With PBE+rVV10L, we obtain for Ba2GaTaO6 in P4/mmm an average volume per atom of 14 Å³ per atom.